First-principles data

Calculations on In at the Σ13 (431)[-111] symmetric tilt grain boundary in fcc Cu (substituting on the most compressed Cu site, one solute atom per 0.98 nm²) with r²SCAN (remark: this method missed its lab check) yield a segregation energy from a substitutional site in bulk Cu (negative if bound) of 0.02 eV.